| Crystal | Symmetry | System | Method | Result | observed |
|---|---|---|---|---|---|
| TlSbO$_{2}$ | C2/c, no. 15 | - | r²SCAN | crystallographic density D$_{x}$ 6.98 g/cm³; ΔE vs. competing phases 9 meV/atom; cohesive energy E$_{c}$ 3.75 eV/atom | - |
| KMo$_{4}$C$_{14}$S$_{8}$ | P3, no. 143 | - | r²SCAN | volume per atom 16.2 Å³ per atom | - |
| Sc5Ti2Al13 | P4/mmm | - | r²SCAN | heat of formation -0.38 eV/atom | - |
| pyrochlore Pt$_{2}$In$_{2}$O$_{7}$ | - | - | r²SCAN | crystallographic density D$_{x}$ 9.74 g/cm³; ΔE vs. competing phases -113 meV/atom; cohesive energy E$_{c}$ 4.57 eV/atom | - |
| HfZrC | F-43m, no. 216 | $\mathrm{V_{C}}^{0}$ center, C-rich limit | r²SCAN | defect formation energy 3.46 eV | - |
| Ba3Al3As5 | R-3c | - | r2SCAN+rVV10 | crystallographic density D$_{x}$ 4.50 g/cm³; ΔE vs. competing phases -8 meV/atom; cohesive energy E$_{c}$ 4.11 eV/atom | density = 4.499 g/cm³ (rhombohedral, 200 K, from X-ray cell) |
| Yb6Mg2Sb2Te5 | R-3m | - | r2SCAN+rVV10 | crystallographic density D$_{x}$ 7.42 g/cm³; ΔE vs. competing phases 10 meV/atom; cohesive energy E$_{c}$ 3.84 eV/atom | - |
| NbFeRuAl | F-43m, no. 216 | - | r²SCAN | calculated bandgap energy 0.19 eV | - |
| Zr3C2 | Fddd | dilute Cu solute | r²SCAN | solution energy of Cu 2.05 eV; Cu dissolution enthalpy under solute-saturated conditions 2.42 eV; V(cell with one Cu solute) − V(pristine cell) 10.3 Å3; change in heat of solution ΔH$_{sol}$ on going from the elemental reference to saturation 0.37 eV | - |
| Mn$_{2}$Al | I4/mmm, no. 139 | - | r²SCAN | compression modulus 87 GPa | - |
| ordered Ga$_{0.5}$Al$_{1.5}$O$_{3}$ | Imm2, no. 44 | - | HSE06 (on a learned potential's structures, which DFT didn't relax again where its forces were small, with any size correction from that potential's own relaxations, and in HSE06's lattice) | HSE06 migration barrier of interstitial Cu along the lowest-energy path 3.62 eV | - |
| In$_{18}$WN$_{20}$ | P2$_{1}$/m, no. 11 | - | r²SCAN | compression modulus 125 GPa | - |
| Sc$_{2}$ZrMoN$_{4}$ (001) | Pmmn, no. 59 | - | r²SCAN | ionisation energy 2.95 eV | - |
| AlZr$_{3}$Ti$_{5}$WO$_{20}$ | P1, no. 1 | - | r²SCAN | compression modulus 189 GPa | - |
| NbCoAl | Pnma, no. 62 | - | r²SCAN | volume per atom 14.7 Å³ per atom | - |
| Sr$_{7}$Sn$_{23}$Sb$_{2}$O$_{32}$ | P1, no. 1 | - | HSE06 | heat of formation -1.57 eV/atom | - |